Computed values

1. roquesite (copper indium sulfide), Hf-on-Cu substitution, 1 in 8: GAM total magnetization of the cell 0.909 μB, highest spin moment of any atom 0.385 μB
2. (001) europium(II) molybdate surface (I4<sub>1</sub>/a), 8.6 Å film: DFT-r2SCAN magnetic moment 1.2 μB/atom
3. Cs2Rb2OAt2 (I4/mmm), (100) surface, 8.5 Å film: DFT-HSE06 computed direct gap E<sub>g</sub>,dir 1.539 eV
4. (11-20) Ta<sub>2</sub>VC<sub>2</sub> surface (R-3m), 7.7 Å film: HISS+SOC (remark: doubtful: it includes the strain energy of another functional's geometry) specific surface energy 3.7 J m⁻²
5. CoAu3Cu2Sn6 (C2/m), (100) surface, 13.0 Å film: DFT-PBEsol specific surface energy 1.0 J m⁻²
6. cesium hexaiodoplatinate (Fm-3m), neutral I vacancy, 36-atom cell: DFT-r2SCAN total magnetization of the cell 0.999 μB, highest spin moment of any atom 0.402 μB
7. CaAg<sub>2</sub>GeSi (I4mm): DFT-r2SCAN computed E<sub>g</sub> 0.0 eV
8. Pt<sub>8</sub>Al, slab model of the (100) surface, about 8 Å thick ({110} on the underlying cubic axes), with Cu for the outermost Pt: DFT-r2SCAN WF 4.4 eV
9. In<sub>2</sub>PAs (Pca2<sub>1</sub>): DFT-r2SCAN lattice parameter a 7.348 Å, b 7.355 Å, c lattice constant 7.339 Å, ρ<sub>calc</sub> 5.619 g/cm³, average nearest-neighbour interatomic distance 2.572 Å, shortest nearest-neighbor distance 2.538 Å
10. AgCoF4 (Cmmm): PBEsol+U (remark: not the ground state; without LO-TO splitting) highest optical phonon frequency at Γ 549 cm⁻¹
11. (10-10) Mg<sub>2</sub>YPd<sub>4</sub>Al surface (R-3m), 6.5 Å film: rMS-RPBEl (remark: doubtful: it includes the strain energy of another functional's geometry) specific surface energy 1.3 J m⁻²
12. vanadium(III) fluoride (Pm-3m): MS1 DOS within ~0.4 eV of E<sub>F</sub> 0.606 states/eV per atom, near-E<sub>F</sub> spin polarization 100 %, highest spin moment of any atom 1.909 μB